Computed values

[DFT (PBEsol)] molybdenum (Im-3m), Au impurity on the (110) surface, (5 4 -1) vicinal slab, no reconstruction, steps ∥ [1-11], terraces 11.5 Å across, 1 Au/8.1 Å of step, Au-for-Mo substitution at the step edge: z − z(unrelaxed step edge) = 0.02 Å, signed horizontal distance from the ideal, unrelaxed step edge (downhill positive) = -0.04 Å, shortest gold-molybdenum distance = 2.74 Å
[DFT (PBEsol)] NiAl (Pm-3m), adsorbed atomic H on the (110) surface, unreconstructed, with the step along [1-11], on the vicinal (5 4 -1) surface with terraces 10.5 Å wide, one H per 9.9 Å of step, with H at the step, bonded to 1 Ni of the step's foot and 1 Ni of the terrace: z − z(unrelaxed step edge) = -1.11 Å, signed horizontal distance from the ideal, unrelaxed step edge (downhill positive) = 2.58 Å, shortest hydrogen-nickel distance = 1.67 Å